| Formula | Functional | Remark | E_act vs. separately adsorbed reactants [eV] |
|---|---|---|---|
| reaction TiH(N(CH3)2)2Cl* + H* → Ti(N(CH3)2)2Cl* + H2* on Al-terminated Al3Ti(110) | r2SCAN+rVV10//rev-vdW-DF2 | the same calculation in rev-vdW-DF2 missed its lab check; the saddle is only one stage's, and another may be higher; DFT didn't follow the whole path | 0.82 |